Computed values

amorphous InGaZnO4 of low density (5.53 g/cm³), O atom (bonded to 1 In and 2 Ga; 3.08 Å from the defect) at interstitial H (charge -1; as H on metal; nearest metals Zn at 1.7 Å, In at 1.9 Å, Zn at 3.0 Å, Ga at 3.3 Å and Ga at 3.5 Å); DFT (r2SCAN) (remark: such values missed their lab check; a learned potential made the glass; usually not the lowest form at this charge); quadrupole coupling C_Q of ¹⁷O -4.69 MHz; field-gradient asymmetry η 0.84
amorphous Ga-Zn mixed oxide with a molar Ga-to-Zn ratio of 5:1, O atom (bonded to 3 Ga; to 4 Ga without the defect; 2.36 Å from the defect) at an O vacancy holding one H (charge -1; as H on metal; the missing O was bonded to 3 Ga; nearest metals Ga at 1.3 Å, Ga at 2.0 Å, Ga at 2.4 Å, Ga at 3.0 Å and Ga at 3.5 Å); DFT (r2SCAN) (remark: such values missed their lab check; a learned potential made the glass; metals trap two of the electrons, and in HSE06 such forms are almost never as stable as charge +1); quadrupole coupling C_Q of ¹⁷O 4.70 MHz; field-gradient asymmetry η 0.51
amorphous InGaZnO_x (In/Ga/Zn molar ratio 1/1/2), O atom (bonded to 2 Ga and 1 Zn; 3.30 Å from the defect) at interstitial H (charge +1; as a hydroxyl; nearest metals In at 2.5 Å, Zn at 2.5 Å, Zn at 2.5 Å, Ga at 2.9 Å and In at 3.2 Å); HSE06 on r²SCAN geometries (remark: such values missed their lab check; a learned potential made the glass); quadrupole coupling C_Q of ¹⁷O 5.30 MHz
amorphous InGaZnO_x (In/Ga/Zn molar ratio 10/1/1), O atom (bonded to 3 In at 2.03 to 2.19 Å), quenched structure 3, no defects; DFT (r2SCAN) (remark: such values missed their lab check; a learned potential made the glass); quadrupole coupling C_Q of ¹⁷O 3.44 MHz; field-gradient asymmetry η 0.70
amorphous Ga₂O₃, O atom (bonded to 3 Ga; 2.64 Å from the defect) at an O vacancy (charge 0; the missing O was bonded to 3 Ga; nearest metals Ga at 1.3 Å, Ga at 1.7 Å, Ga at 3.0 Å, Ga at 3.2 Å and Ga at 3.3 Å); LAK on r²SCAN geometries (remark: such values missed their lab check; a learned potential made the glass; includes a lasting rearrangement of the glass); quadrupole coupling C_Q of ¹⁷O 4.62 MHz
amorphous In-Ga-Zn oxide (In:Ga:Zn = 3:1:1), O atom (bonded to 2 In and 1 Ga at 1.82 to 2.23 Å), defect-free, quenched sample 4; DFT (r2SCAN) (remark: such values missed their lab check; a learned potential made the glass; the sign means little, as η is near 1); quadrupole coupling C_Q of ¹⁷O 3.09 MHz; field-gradient asymmetry η 0.93
amorphous In-Ga-Zn oxide (In:Ga:Zn = 1:3:2), O atom (bonded to 2 Ga and 1 Zn; 2.70 Å from the defect) at an O vacancy holding one H (charge -1; as H on metal; the missing O was bonded to 3 Ga; nearest metals Ga at 1.6 Å, Ga at 1.8 Å, Ga at 2.1 Å, Ga at 3.4 Å and Ga at 3.6 Å); LAK on r²SCAN geometries (remark: such values missed their lab check; a learned potential made the glass; metals trap two of the electrons, and in HSE06 such forms are almost never as stable as charge +1); quadrupole coupling C_Q of ¹⁷O 4.67 MHz
amorphous InGaZnO_x (In/Ga/Zn molar ratio 3/1/2), O atom (bonded to 2 In and 1 Ga at 1.86 to 2.23 Å), quenched structure 2, no defects; HSE06 on r²SCAN geometries (remark: such values missed their lab check; a learned potential made the glass); quadrupole coupling C_Q of ¹⁷O 7.00 MHz